intermetallic EuCuGa$_{3}$ in I4mm, Si$_\text{Ga}$ (5-fold site), substitution level 1/15 by PBEsol (remark: not the ground state) → substitutional energy -0.10 eV